DFT results

sapphire (aluminum oxide), hydrogen in an interstitial position next to aluminum-site calcium, charge 0, atom: Ca with 6 O at 2.07 to 2.37 Å, part of the defect; r2SCAN ΔSCF (remark: such values missed their lab check, which had only other elements); Ca 2p core-level binding energy shift relative to substitutional Ca on the Al site in charge state -1 0.69 eV; initial-state contribution to the Ca 2p core-level shift relative to substitutional Ca on the Al site in charge state -1 0.67 eV; final-state contribution to the Ca 2p core-level shift relative to Ca on the Al site in charge state -1 0.02 eV
Ru(0001)-(2×2)-O (hcp hollow, 1/4 ML), band of the C-C stretch of CH bonded to two C and Pt (mixed with the bend of CH bonded to two C and Pt; the 2nd highest in wavenumber of 3 such; 2 modes per cell) at the reacting site after the step Pt(MeCp)Me3 → Pt(MeCp)Me2* + Me*, simulation cell of 1.0 nm²; rev-vdW-DF2 (remark: the product may have lower forms); mean internuclear distance r of the bonds taking part in the stretch 1.430 Å
RuTi intermetallic (space group Pm-3m, No. 221), vacancy-mediated migration of chromium, on the Ru sublattice, in a pair with one Ru vacancy; optB86b-vdW on r2SCAN geometries (remark: not checked against measurements; an upper bound; activation energies built on it missed their lab check); 3D migration barrier 4.06 eV; peak energy of the highest impurity–vacancy exchange step, measured from the most strongly bound impurity–vacancy pair 3.47 eV
the reaction CoCp(CO)2* → CoCp(CO)* + CO* on Si-terminated CoSi2(111) precovered with 2.0 (Cp) per nm², 1.49 nm² cell; RPBE//rev-vdW-DF2 (remark: the layer rearranges into a higher form than its reference, and a lower one may exist; the search may have missed a lower arrangement of the layer); transition-state energy relative to the gas-phase reactant 1.01 eV; transition-state destabilization relative to the clean surface, both energies referenced to the gas (positive = less stable) -0.08 eV
beta-Si3N4 (space group P63/m), C on N's site next to a vacancy of N, on the N site with 3 Si neighbours at a mean 1.73 Å and the N site with 3 Si neighbours at a mean 1.74 Å, net spin 1 μB at charge -1 and 0 μB at charge -2, in a metastable form at charge -2; HSE06 (remark: the pair isn't bound at some charges; such values missed their lab check); emission FWHM at 0 K for electron capture in charge state -1 0.53 eV; FWHM at 0 K of the luminescence from hole capture by a centre of charge -2 0.56 eV
CoAl (cobalt aluminide) (space group Pm-3m, No. 221), randomly distributed Al vacancies, 6.1 per 100 lattice sites, i.e. 12% of the Al sublattice, ferromagnetic initialization; PBEsol (remark: not fully relaxed); electronic density of states at the Fermi energy, N(E_F) 0.46 states/(eV atom)
ordered In0.125Al0.875N (space group Cm, No. 8), indium-site strontium, chemically ordered alloy; DD-RSH-CAM (remark: a charge may not be stable; this method missed its lab check on levels); emission FWHM at room temperature for electron capture in charge state 0 0.63 eV
a 2-atom Mn cluster on α-cristobalite SiO2(101) with 2.4 OSiMe3 and 2.4 OH per nm², lowest form found, unreacted with the surface; rev-vdW-DF2 (remark: the same calculation in r2SCAN+rVV10 missed its lab check; may include a change of the surface itself; an atom lies within the surface; rests on an intact structure that is metastable against reacting with the surface); cluster binding energy per atom with respect to atoms in vacuum (> 0 if bound) 0.60 eV
amorphous GaZnO_x (Ga/Zn = 2/1), Ga atom (neighbours O at 1.83, 1.85 and 1.94 Å; H at 1.58 Å; nearest metal Ga at 2.95 Å; 1.58 Å from the defect) at interstitial H (charge -1; as H on metal; nearest metals Ga at 1.6 Å, Zn at 2.1 Å, Zn at 2.8 Å, Ga at 2.9 Å and Zn at 3.5 Å); HSE06 on r2SCAN geometries (remark: such values missed their lab check; a learned potential made the glass; usually not the lowest form at this charge; includes a lasting rearrangement of the glass; the sign means little, as η is near 1); ⁷¹Ga QCC (C_Q) 15.6 MHz; EFG asymmetry parameter η 0.99
Si on C's site near the interface of SiO2 on 4H-SiC(1-100), 1.9 Å into the 4H-SiC from interface 1, at a site bonded to 4 Si; HSE06 (remark: one site in one model); integrated spin density in charge state +2 0.00 Bohr magnetons; Si–Si bond length, the shortest bond of the Si atom, in charge state +2 2.181 Å; intrinsic atomic orbital charge, Si atom, q = +2 -0.07 e
monoclinic hafnia, hafnium-site titanium next to hafnium-site indium, charge 0, spin 1/2, about C1 symmetry, nucleus: O with 1 Ti at 1.89 Å and 2 Hf at 2.15 to 2.19 Å, 2.59 Å from the atom with the most spin; DD-PBE0 on HSE06 geometries (remark: a lower, rearranged state exists); ¹⁷O A_iso -14.4 MHz; axial component of the ¹⁷O hyperfine tensor, (A∥ − A_iso)/2 -13.6 MHz; nuclear quadrupole coupling constant of ¹⁷O -2.03 MHz; spin-up minus spin-down electron count in the atom's Voronoi cell 0.081 electrons
Ce-doped polar orthorhombic Hf0.5Zr0.5O2 (Pca2₁) with Ce on 12.5% of cation sites, (111) film, -2% biaxial strain, Hf14Zr14Ce4O64 SQS cell, homogeneous polarization switching via Pbcm with O crossing the cation planes; r²SCAN (remark: the same calculation in r2SCAN+rVV10 missed its lab check; real films switch at far lower fields); intrinsic coercive field for forward switching, from the steepest slope of the energy path 15.2 MV/cm; intrinsic E_c from the steepest slope of the path (backward) 14.2 MV/cm